formula	space group	method	highest polar longitudinal frequency [cm-1]
CuS2O5	C2/c	r²SCAN+rVV10 and HSE06	1186